compound & space group & case & theory & remark & result \\
\hline
PZO & Pm-3m, No. 221 & P = 5 GPa & WC & doubtful & hole mass (harmonic mean over directions) 0.450 m_e \\
Cs2AgYCl6 & Fm-3m, No. 225 & - & DFT (PBEsol) & - & hole mass (harmonic mean over directions) 0.838 m_e \\
laffittite (AgHgAsS3) & - & - & mBJ & - & hole mass (harmonic mean over directions) 1.193 m_e \\
ordered Sn0.5Si0.5C & P-6m2, No. 187 & - & rev-vdW-DF2 & - & hole mass (harmonic mean over directions) 0.593 m_e; shear modulus (Hill average) 35.02 GPa; Young's modulus (Hill average) 90.78 GPa; elastic constant C11 356.4 GPa; elastic constant C12 171.5 GPa \\